First-principles data

crystal	space group	case	method	remark	result
alpha-GeSe	Pnma, no. 62	Ti substitutional on Ge	DD-RSH-CAM	this method missed its lab check	maximum stable charge state, q_max 1 e; lowest thermodynamically stable charge state 0.00 e
2H-WS2	-	Er substitutional on W	HSE06 hybrid DFT	not checked against measurements	maximum stable charge state, q_max 0.00 e
cubic BAs	-	Mg substitutional on B	DD-RSH-CAM	a further charge may be stable; this method missed its lab check	maximum stable charge state, q_max 0.00 e; lowest thermodynamically stable charge state -1 e
2H-WSe2	-	I substitutional on Se	DD-RSH-CAM	a further charge may be stable; this method missed its lab check	maximum stable charge state, q_max 1 e; lowest thermodynamically stable charge state 0.00 e
α-GeTe	-	Hf substitutional on Ge	DD-RSH-CAM	a further charge may be stable; this method missed its lab check	maximum stable charge state, q_max 2 e; lowest thermodynamically stable charge state 0.00 e
HfO2	Pca21	interstitial H	DD-RSH-CAM	a lower state may be missing; this method missed its lab check	maximum stable charge state, q_max 1 e; lowest thermodynamically stable charge state -1 e
tetragonal perovskite TiBaO3	-	Mg substitutional on Ba	DD-RSH-CAM	the perfect host is probably unstable at 0 K	maximum stable charge state, q_max 4 e; lowest thermodynamically stable charge state 0.00 e
alpha-quartz GeO2	P3121	interstitial Cu	DD-RSH-CAM	a lower state may be missing; the carriers may be the host's own; a charge may not be stable; a further charge may be stable; this method missed its lab check	maximum stable charge state, q_max 3 e
free-standing 2H-MoSe2 monolayer containing Cr_Mo beside V_Se	-	-	HSE06 hybrid DFT	-	highest thermodynamically stable charge state 1 e; minimum stable charge state -1 e
wurtzite InN	-	Sb substitutional on In	r2SCAN with HSE06 band edges	a further charge may be stable; this method missed its lab check	maximum stable charge state, q_max 2 e; lowest thermodynamically stable charge state 0.00 e
4H-SiC	P63mc	interstitial Fe	HSE06 hybrid DFT	a lower state may be missing; this method missed its lab check	maximum stable charge state, q_max 2 e
tellurantimony (Sb2Te3)	-	Cu substitutional on Sb	DD-RSH-CAM	a further charge may be stable; this method missed its lab check	maximum stable charge state, q_max 0.00 e; lowest thermodynamically stable charge state -2 e
CH3 on S's site in free-standing monolayer 2H-MoS2	-	-	dielectric-dependent range-separated hybrid r2SCAN	-	highest thermodynamically stable charge state 1 e; minimum stable charge state -1 e
c-BP	-	Ru substitutional on B	HSE06 hybrid DFT	-	maximum stable charge state, q_max 1 e; lowest thermodynamically stable charge state -1 e
wurtzite AlN	-	Mo substitutional on Al	r2SCAN with HSE06 band edges	-	maximum stable charge state, q_max 3 e; lowest thermodynamically stable charge state -2 e
B-Ta2O5	-	Cr substitutional on Ta	r2SCAN with HSE06 band edges	a further charge may be stable; this method missed its lab check	maximum stable charge state, q_max 1 e; lowest thermodynamically stable charge state -2 e